First-principles data

Formula	Space group	System	Method	Remark	Result	experiment
CoPd3Ni2	C2/m	(100) surface, 19.2 Å film	EAM (force field)	-	surface formation energy 1.48 J m-2	-
Tl2SiF6	Fm-3m	neutral Tl vacancy, 36-atom cell	PBEsol	-	total magnetic moment per cell 0.996 Bohr magnetons; max. atomic spin moment ms 0.333 Bohr magnetons	-
NbMoS2Se2	P3m1, #156	neutral point defect V_Se (site 1 of 4), 36-atom cell, from the pure elements	rev-vdW-DF2	-	ΔEf 3.00 eV	-
Au	Im-3m, #229	-	AM05	-	DOS near EF (about ±0.4 eV) 0.269 states/eV per atom	-
B1 ZnO(001)	-	8.5 Å film	LDA (VWN)	doubtful: it includes the strain energy of another functional's geometry	surface formation energy 1.00 J m-2	-
PdNb2S6	-	isolated sheet	PW91	-	WF 5.64 eV	-
Si	-	point defect As_Si, 1 in 54	r2SCAN+rVV10	-	theoretical maximum gap around the Fermi energy 0.633 eV; theoretical highest occupied to lowest unoccupied eigenvalue gap 0.000 eV	undoped Si (adamantine, Fd-3m): band gap 1.12 eV (300 K)
InGaAl2O6	R3	neutral In vacancy, 40-atom cell	PBE	-	average displacement of first-nearest-neighbor atoms away from the defect site 0.091 Å; largest displacement of a host atom 0.249 Å	-
PtNiAg2Al6	Cm, #8	point defect Si_Al (next to 3 Ag, 6 Al, 1 Ni and 1 Pt), 16.7% Si	LDA	-	DOS near EF (about ±0.4 eV) 0.265 states/eV per atom	-
AgPd2AuSn2(10-10)	P-3m1, #164	8.0 Å film	r2SCAN	doubtful: the cells may differ in a second way, such as a distortion that only some of them made, so their differences needn't come from the stated change	DOS near EF (about ±0.2 eV) 0.279 states/eV per atom	-
WO3	Pmmn, #59	point defect Nb_W, under -1% of biaxial strain in the (100) plane, 1 in 8	LDA	-	theoretical highest occupied to lowest unoccupied eigenvalue gap 0.000 eV	-
MgHfO3	C2/m, #12	-	PBEsol	-	ρ 6.746 g cm⁻³; mean distance to the closest neighbouring atom 1.961 Å; length of lattice vector a 12.91 Å; length of lattice vector b 3.214 Å; c 6.167 Å; conventional unit-cell parameter β 105.3 deg	-
HfSSe	P3m1, #156	neutral point defect V_Se, 27-atom cell, from the pure elements	optB88-vdW	doubtful: it includes the strain energy of another functional's geometry	ΔEf 3.59 eV	-
CdZrNi2In	Cmmm, #65	-	r2SCAN	-	mean atomic volume 17.0 Å³/atom	-
SrPtSi(001)	P213, #198	12.9 Å film	PBEsol	-	surface formation energy 1.29 J m-2	-
HfSnS3Se	P3m1, #156	-	rVV10	-	length of lattice vector a 3.734 Å; c 11.98 Å	-
Li8S3O	Pm-3m, #221	point defect As_O, 1 in 4	PBE	-	length of lattice vector a 5.542 Å; ⟨dNN⟩ (dopant site, 8-fold coordination) 2.562 Å; volume change per atom 4.958 %	-
AuCuSn2	P-3m1, #164	-	PET-OMat-S (machine-learned potential)	-	softest optical mode frequency at q = 0 (negative if unstable) 75.47 cm⁻¹	-
tetradymite-type Bi2Se2Te	-	isolated sheet, 2 layers	r2SCAN+D3(BJ)	-	ionization potential 5.68 eV	-
ordered Mg0.25Zn0.75I2	P-3m1, #164	-	rev-vdW-DF2	-	harmonic mean of the directional hole effective masses 0.628 m₀; G_VRH 9.78 GPa; VRH Young's modulus 25.21 GPa; elastic tensor component C11 50.40 GPa; elastic tensor component C12 20.84 GPa; elastic tensor component C13 7.31 GPa	-
NiTe2	-	(10-10)-oriented film, about 10 Å thick, with Cl for the outermost Te	PBEsol	-	mean distance to the closest neighbouring atom 2.452 Å; thickness t measured between outermost atomic centres 8.570 Å; distance from a substituent to the closest unsubstituted atom of the slab 2.356 Å	-
WSSe	-	neutral point defect V_Se (site 3 of 3) in a sheet, 27-atom cell	PW91	doubtful	electron affinity χ 4.40 eV	-
Ag2NiSn	P4/nmm, #129	point defect Cd_Ag (13-fold site), 25% Cd	LDA	-	DOS near EF (about ±0.4 eV) 0.427 states/eV per atom	-
ZnGeBr6	R3, #146	isolated sheet, 2 layers	HSE06@PBE	doubtful: the reference from which the result counts may be unsound	electron affinity χ 5.33 eV	-
BeZnGe2As2P2	C2	-	LDA	-	harmonic mean of the directional hole effective masses 0.184 m₀	-
Sn2GeSe6	C2/m	sheet, 2 layers	vdW-DF-cx	-	electron affinity χ 5.63 eV	-
Sr2NiWO6(100)	I4/m, #87	5.6 Å film	PBE	not the ground state	magnetic moment per atom 0.20 μB/atom	-
Fe2CoNi(110)	P4/mmm, #123	8.1 Å film	LDA	doubtful: the cells may differ in a second way, such as a distortion that only some of them made, so their differences needn't come from the stated change	surface formation energy 2.42 J m-2	-
rock-salt ScN	Fm-3m	(001) surface, 6.8 Å film	PBEsol	-	ionization potential 3.27 eV	-
Ta2Nb2CN3	P3m1, #156	-	PBEsol	-	formation energy per atom -1.13 eV atom⁻¹	-
kyanite (Al2SiO5)	P-1	-	HSE06@PBE	-	theoretical maximum gap around the Fermi energy 7.605 eV; theoretical highest occupied to lowest unoccupied eigenvalue gap 7.605 eV	band gap 9.4 eV (kyanite, 300 K, normal-incidence specular reflectance)
ordered Si0.5Ge0.5	P1, #1	-	r2SCAN	-	length of lattice vector a 3.921 Å; length of lattice vector b 6.795 Å; c 10.38 Å	-